DFT results

According to r2SCAN+D3(BJ), Zr3Te2 (I4/mmm) (+3% biaxial strain in the (001) plane) has a volume of 26 Å³ per atom. According to PBEsol, orthorhombic ReV (Imma) (keeping the VCr lattice) has a bulk modulus of 507 GPa. According to PET-OMat-S (machine-learned potential), trigonal NiRuFe8 (P3m1) has an energy of formation of 0.1 eV per atom. According to rev-vdW-DF2, triclinic Mo4Se6TeS (P1) has a density of states within about 0.4 eV of the Fermi level of 0.308 states/eV per atom. At the GW (G0W0@r2SCAN) level, triclinic Sn2Ba7Li2P12O40 (P-1) shows a computed smallest direct gap of 6.697 eV. At the HSE06 level, rhombohedral AlGa2B2P5 (R3m) (-1% strain applied along the [0001] axis) shows a computed band gap of 1.5 eV. At the LDA level, C14H14Cl2N2OZn (P-1) (at 1 GPa) (remark: doubtful) shows a hole mass (harmonic mean over directions) of 1.732 m_e. At the PBEsol level, tetragonal AlCuNi2 (P4/mmm) shows a density of states within about 0.2 eV of the Fermi level of 0.252 states/eV per atom, a mean Fermi velocity of 4.745 10⁵ m/s, a shear modulus (Hill average) of 89.85 GPa, a Young's modulus (Hill average) of 232.4 GPa, an elastic constant C11 of 275.1 GPa and an elastic constant C12 of 122.4 GPa. At the r²SCAN level, Mg2Fe2Ge2N (C2/m) shows a volume of 14 Å³ per atom. At the PBEsol level, YAP (AlYO3) ((001) in-plane biaxial strain of -0.5%) shows a hole mass (harmonic mean over directions) of 0.995 m_e, an energy relative to the unstrained cell of 0.665 meV/atom and a mean in-plane stress, positive in tension of -1.836 GPa. According to PBEsol, tetragonal Fr2AsOF5 (I4mm) (-2.4% [110] uniaxial strain, lateral dimensions fixed) has an energy relative to the unstrained cell of 1.696 meV/atom and a uniaxial stress, positive in tension of -0.665 GPa. At the MACE-MPA-0 (machine-learned potential) level, tetragonal Zn2Fe4HfGe (P4/mmm) shows a shear modulus (Hill average) of 48.46 GPa, a Young's modulus (Hill average) of 130.1 GPa, an elastic constant C11 of 229.3 GPa, an elastic constant C12 of 43.65 GPa, an elastic constant C13 of 128.6 GPa and an elastic constant C33 of 192.5 GPa. At the HSE06 level, rhombohedral Pb3MgS3Se (R3m) ((0001) in-plane biaxial strain of +4.5%, no out-of-plane cell relaxation) shows a computed band gap of 1.2 eV. At the HSE06 level, orthorhombic CoCu2I4 (Fmm2) shows a computed band gap of 2.3 eV. According to MACE-MPA-0 (machine-learned potential), tetragonal Ga6CoCa (P4/mmm) has a bulk modulus of 62 GPa. At the PBEsol level, orthorhombic HgAu2SiSe4 (Pmn21) shows an onset of strong absorption (10 per μm) of 1.685 eV, a reflectance at 589 nm of 40.65 %, a refractive index at 589 nm of 3.998, an extinction coefficient at 589 nm of 1.403, a refractive index at 193 nm of 1.738 and an extinction coefficient at 193 nm of 1.872. At the PET-OMat-S (machine-learned potential) level, orthorhombic Pd2LaCaSi4 (Amm2) shows a bulk modulus of 94 GPa. According to HSE06, Ni2AuZn (I4/mmm) (-2.25% biaxial strain in the (001) plane) has a mean Fermi velocity of 6.051 10⁵ m/s. At the r²SCAN level, VNbFe4 (F-43m) (on the lattice of VReFe4) shows a Poisson's ratio (Hill average) of 0.262, a longitudinal speed of sound in a polycrystal of 6.439 km/s, a transverse speed of sound in a polycrystal of 3.658 km/s and an elastic Debye temperature of 522.2 K. At the MACE-MPA-0 (machine-learned potential) level, tetragonal AuMgSrSi2 (I-4m2) shows a bulk modulus of 67 GPa. According to SevenNet-0 (machine-learned potential), Cu8Sn3 (C2/m) has an energy of formation of 0.0 eV per atom. According to r²SCAN, SrPt2SiGe (I4mm) has a computed band gap of 0.0 eV. According to LDA, tetragonal Ag2BaAs2 (I4/mmm) (1 GPa) has a density of states within about 0.2 eV of the Fermi level of 0.390 states/eV per atom. In experiments on unstrained PdS (P42/m), the band gap is 1.6 eV. At the PBEsol level, vysotskite (PdS) (P42/m) (-1.2% strain applied along the [100] axis) shows a computed band gap of 0.0 eV.